First-principles data

gas-phase electron-impact dissociative ionization S(OH) + e⁻ → OH⁺ + S + 2e⁻
functional: r²SCAN-D4//ωB97X-D3(BJ)
remark: not checked against measurements
thermochemical threshold Eth(0 K): 16.30 eV

oxidative addition Ir(acac)(cod)(g) + Si2H6(g) → Ir(SiH3)2(acac)(cod)(g), acac: acetylacetonate, cod: 1,5-cyclooctadiene
functional: transition-state theory with Eckart tunneling on PBE0-D3(BJ)//ωB97X-D3(BJ)
remark: the same calculation in ωB97M-V missed its lab check on rates; may be far slower at low pressure
log₁₀ of the second-order rate constant (cm³ molecule⁻¹ s⁻¹) in the infinite-pressure limit at 100 °C: -21.0
log₁₀ of the second-order rate constant (cm³ molecule⁻¹ s⁻¹) in the infinite-pressure limit at 200 °C: -19.8
log₁₀ of the second-order rate constant (cm³ molecule⁻¹ s⁻¹) in the infinite-pressure limit at 300 °C: -19.0
log₁₀ of the second-order rate constant (cm³ molecule⁻¹ s⁻¹) in the infinite-pressure limit at 400 °C: -18.4